magnesium tin sulfide MgSnS2 (space group P4/nmm) by SOGGA (remark: without LO-TO splitting) -> top zone-centre optical mode 400 1/cm